Simulation summary

At the r2SCAN meta-GGA level, hexagonal LaZnSn (space group P6_3/mmc) shows an E_form of -0.72 eV/atom.
At the r2SCAN meta-GGA level, TiTaGe2As2 (space group P4mm) shows an E_form of -0.50 eV/atom.
At the r2SCAN meta-GGA level, rhombohedral RbNa2BiF6 (space group R3) shows an E_form of -2.83 eV/atom.
According to r²SCAN+U+rVV10, monoclinic copper(II) tetrachlorogallate (space group P2_1/c) has an E_form of -1.15 eV/atom.
According to r²SCAN+rVV10, trigonal NaAgGa2Cl8 (space group P-3) has an E_form of -1.38 eV/atom.
According to r²SCAN+rVV10, orthorhombic BaLaAgSe3 (space group Pnma) has an E_form of -1.84 eV/atom.
At the r2SCAN meta-GGA level, MgAu2ZnAl (space group P3m1) shows an E_form of -0.43 eV/atom.
At the r2SCAN meta-GGA level, Ca3Ni4As4 (space group Pmmm) shows an E_form of -0.80 eV/atom.
According to r²SCAN+rVV10, rhombohedral NiGaTe (space group R-3m) has an E_form of -0.33 eV/atom.
According to r2SCAN meta-GGA, rhombohedral Li3Ce3PaS8 (space group R-3m) has an E_form of -2.02 eV/atom.
According to r²SCAN+U, MgFeVMo3O14 (space group P21) has an E_form of -2.09 eV/atom.
According to r²SCAN+U, CaMn3(CO3)4 (space group R32) has an E_form of -2.01 eV/atom.
At the r2SCAN meta-GGA level, orthorhombic Na2NHSO3 (space group Pccn) shows an E_form of -1.38 eV/atom.
According to r²SCAN+rVV10, triclinic C12H15ClO3 (space group P-1) has an E_form of -0.29 eV/atom.
According to r²SCAN+U, tetragonal Ce2O2IBr (space group P4mm) has an E_form of -3.19 eV/atom.
According to r2SCAN meta-GGA, Li4DyY3S8 (space group R-3m) has an E_form of -2.12 eV/atom.
At the r²SCAN+rVV10 level, monoclinic C16H13BrOS (space group Cc) shows an E_form of -0.04 eV/atom.
According to r2SCAN meta-GGA, rhombohedral Sc8SiSe4S3 (space group R-3m) has an E_form of -1.83 eV/atom.
At the r2SCAN meta-GGA level, TiV2B4 (space group Immm) shows an E_form of -0.98 eV/atom.
According to r2SCAN meta-GGA, Ni3Ga (space group P63/mmc) has an E_form of -0.26 eV/atom.
At the r²SCAN+rVV10 level, orthorhombic K3Na2I5 (space group Immm) shows an E_form of -1.59 eV/atom.
According to r2SCAN meta-GGA, MgZr12Al3 (space group P4/mmm) has an E_form of -0.22 eV/atom.
At the r²SCAN+rVV10 level, rhombohedral LaCuPCl (space group R-3m) shows an E_form of -1.56 eV/atom.
At the r2SCAN meta-GGA level, Cr2CoC (space group Pnma) shows an E_form of 0.08 eV/atom.